At the r2SCAN level, orthorhombic Mg<sub>6</sub>Rh<sub>5</sub>Pt (space group #71) shows a bulk modulus of 130 GPa.